Ba2 O6 Sn1 Zr1 [P4/mmm, no. 123] | DFT-r2SCAN | atomic volume 14.5 Å3/atom
Sn4Se3S5 [Cm] | PBE+D3(BJ) | hole effective mass (harmonic mean over directions) 0.585 m0
ordered Ti0.5Hf0.5O2 [Cmmm, no. 65], biaxial ε_∥ = -1.6%, (001) plane | DFT-PBEsol | atomic volume 11.2 Å3/atom
O8 Si1 Ti2 W1 [Pm, no. 6], using the WHf2SiO8 cell parameters | DFT-r2SCAN | D(E) averaged from about 0.4 eV below to about 0.4 eV above E_F 0.445 states/eV per atom
tetragonal VIr | DFT-PBEsol | lowest zone-center optical phonon frequency (negative if imaginary) 179.2 1/cm
Bi1 Sb1 Se3 [R3m, no. 160] | PET-OMat-S+D3(BJ) (machine-learned potential) | atomic volume 27.4 Å3/atom
Ba2 Hf1 O6 Ti1 [Fm-3m, no. 225] | DFT-PBEsol | lowest zone-center optical phonon frequency (negative if imaginary) 122.7 1/cm | average ε_∞ 5.566 | long-wavelength refractive index n_∞ averaged over polarisation directions 2.359 | birefringence Δn (n_e − n_o) 0.000
Ge1 Rh3 [Pm-3m, no. 221] | DFT (LDA) | theoretical energy band gap 0.00 eV
Ge1 Ni1 Pd1 [P3m1, no. 156], biaxial ε_∥ = +1.6%, (0001) plane | AM05 | theoretical energy band gap 0.00 eV
PbSnSSe [Amm2], -1% uniaxial strain along [100] | r2SCAN+rVV10 | conduction-band effective mass 0.21 m0
Ni2Fe2N [P4/mmm] | DFT-r2SCAN | D(E) averaged from about 0.2 eV below to about 0.2 eV above E_F 0.621 states/eV per atom | spin polarization P close to the Fermi level -63.04 % | largest atomic spin magnetic moment 2.541 μ_B
Bi1 S2 Tl1 [R-3m, no. 166], -3.6% uniaxial deformation along [11-20] | DFT-r2SCAN | lowest zone-center optical phonon frequency (negative if imaginary) 38.77 1/cm
Co12 P7 Tb2 [P-6, no. 174] | DFT-PBE (remark: 4f levels left out) | theoretical gap between occupied and unoccupied bands at the sampled k-points (may overestimate the band gap, reported as 0 below 0.1 eV) 0.00 eV
2H delafossite CuInO2, under +3.6% shear between [11-20] and [0001] | PBEsol+D3 | ΔE vs. the undeformed cell 0.777 meV atom⁻¹ | shearing stress 0.524 GPa
ordered AlAs0.25Sb0.75 [P-43m, no. 215] | DFT-PBEsol | mass per unit volume 4.138 g/cc | average distance from each atom to its closest neighbor 2.563 Å | lattice parameter a 6.037 Å | Al-site bond length averaged over the 4 nearest neighbours 2.615 Å
C3 Nb1 Zr2 [Immm, no. 71], using the Ta2NbC3 cell parameters | DFT-PBE | average distance from each atom to its closest neighbor 2.223 Å | Zr-site bond length averaged over the 6 nearest neighbours 2.253 Å